Simulation summary

- MgO(111) (hydroxylated, bridging OH: 13.1 nm⁻²), O atom (bonded to Mo; accepting an H bond from O; one of 2 alike) of intact adsorbed MoO2Cl2, adsorbate coverage of 1.09 per nm²: r2SCAN on r2SCAN+rVV10 geometries (remark: a bond of the surface opens) Bader effective charge of oxygen in the ground state -0.83 e
- gas-phase reaction TiI4 + CH3CH2OH → Ti(CH3CH2O)I3 + HI: r2SCAN-D4//ωB97X-D3(BJ) (remark: the same calculation in ωB97M-V missed its lab check on activation energies) singlet TS enthalpy relative to isolated reactants (T = 298 K) 7.8 kJ mol⁻¹
- zinc-blende GaAs in F-43m, Ga on As's site next to N on As's site, in its lowest form at each charge: HSE06 ΔEf (q = -2, EF = E_VBM) at a hydrostatic volume change ΔV/V0 = -1.5% -162 meV, ΔEf (q = -2, EF = E_VBM) at a hydrostatic volume change ΔV/V0 = +1.5% 149 meV, formation energy shift for q = -2 at EF = EV under -2% in-plane biaxial strain on (001), energetically preferred orientation -446 meV, formation energy shift for q = -2 at EF = EV under +2% in-plane biaxial strain on (001), energetically preferred orientation -74 meV, ΔE_form (-1% strain, uniaxial stress ∥ [110], q = -2, EF at VBM, most stable orientation) -189 meV, ΔE_form (+1% strain, uniaxial stress ∥ [110], q = -2, EF at VBM, most stable orientation) -21 meV
- slab model of the orthorhombic Pca21 Hf0.5Zr0.5O2 (111) surface (free-standing, 6 cation layers), polar axis ∥ c, Hf–Zr alternating planes, 1×2 cell, 2(OH⁻ on +P face + H⁺ on −P face), 2 La on Hf and 1 V_O per 91 Å² cell, dopants at the +P surface, in its outermost cation layer: PBEsol on r2SCAN+rVV10 geometries (remark: not checked against measurements; includes a lasting rearrangement of the host) La dissolution energy from hexagonal-phase La2O3, with monoclinic HfO2 as by-product -1.527 eV per La
- interstitial C near the interface of nitrided SiO2 on the polar faces of 4H-SiC, 5.6 Å into the amorphous SiO2 from interface 1, the Si face, (0001), of 4H-SiC against nitrided SiO2, bonded to 1 O + 1 Si at charge +2, bonded to 1 O + 2 Si at charge -1: HSE06 (remark: one site in one model; one charge is only metastable; includes a wider rearrangement of the stack; this method missed its lab check) E(0/-1) − EV, with EV of amorphous SiO2 5.69 eV, E_CBM(a-SiO2) − ε(0/-1) 1.78 eV
- monoclinic HfO2 in P21/c, In on Hf's site next to interstitial Cu, charge -1, spin 1/2, about C1 symmetry, nucleus: O with 4 Hf at 2.12 to 2.30 Å, 2.89 Å from the atom with the most spin: HSE06 (remark: this charge is never the stable one) isotropic ¹⁷O hyperfine constant A_iso -15.3 MHz, A_dip(¹⁷O) (A∥ = A_iso + 2A_dip) -7.50 MHz, ¹⁷O NQCC -0.47 MHz, EFG asymmetry parameter η 0.39, site spin magnetisation (Voronoi-cell integration) 0.067 electrons, l = 0 projected spin population in the atom's PAW sphere 0.002 electrons
- bare Al(111), N atom (bonded to 4 Al of the surface) of reacted NF3 (split into N (on Al) and 3 × F (on Al)), coverage 0.91 per nm²: r2SCAN+rVV10 (remark: other products may be lower) length of the shortest bond from nitrogen to surface aluminum 1.87 angstrom, longest adsorbate–surface N–Al bond 1.96 angstrom, height above the topmost non-hydrogen atom of the adsorbate-free surface 0.4 angstrom
- transition state of the gas-phase protolysis MoO2F2 + CH3CH(CH3)OH → MoO2(CH3CH(CH3)O)F + HF, on the S = 0 spin surface: ωB97X-D3(BJ) r_H–F (forming bond) 1.11 angstrom, Mayer bond order of the incipient H···F bond 0.54
- α-quartz SiO2(10-10) with 7.6 vicinal silanols per nm², after replacing 7.6 OH per nm² by Cl, reaction OH(surface) + HCl(g) → Cl(surface) + H2O(g), 1.31 nm² cell: RPBE//r2SCAN+rVV10 (remark: not checked against measurements) coverage-averaged reaction energy, 0 → this coverage 0.48 eV, coverage-averaged reaction energy, 5.4 nm⁻² → this coverage 0.48 eV
- hydroxylated monoclinic ZrO2(-111), with 4.5 bridging OH per nm², C atom (bonded to 3 H and Al; C-Al 1.99 Å) of intact adsorbed AlMe2(OiPr), coverage 0.75 per nm²: HSE06 ΔSCF on r2SCAN+rVV10 geometries (remark: its lab check passed, but had no case like this; a bond of the surface opens) BE(C 1s) relative to E_vac of the surface prior to adsorption (single-line experimental calibration) 288.10 eV
- adsorbate-free Rh(111), N atom (in C2H6N; bonded to 2 C, and to 2 Rh of the surface) of the adsorbed product of the step SiMe3* → SiMe2* + Me* (earlier: SiMe3(NMe2) dissociates at its bond to NMe2), adsorbate coverage of 1.01 per nm²: PBEsol ΔSCF on r2SCAN+rVV10 geometries (remark: not checked against measurements; the product may have lower forms) core-level N 1s binding-energy shift (relative to N bonded to 2 C and Si in gaseous SiMe3(NMe2), after adding the adsorbate-free surface's work function) 0.04 eV
- amorphous Ga-Zn mixed oxide with a molar Ga-to-Zn ratio of 1:5, Zn atom (with a share of the trapped electrons; neighbours O at 1.87 and 2.02 Å; nearest metal Zn at 2.44 Å; 3.09 Å from the defect) at interstitial H (charge -1; as a hydroxyl; nearest metals Zn at 2.4 Å, Zn at 2.5 Å, Zn at 2.5 Å, Zn at 2.8 Å and Zn at 3.1 Å): r2SCAN ΔSCF (remark: not checked against measurements; a learned potential made the glass; it may ionize in a larger cell; metals trap two of the electrons, and in HSE06 such forms are almost never as stable as charge +1; without the cell's charged background, about 0.2 eV higher per unit of positive charge) core-electron binding energy shift ΔCEBE of Zn 2p from the Zn mean in the defect-free film -0.45 eV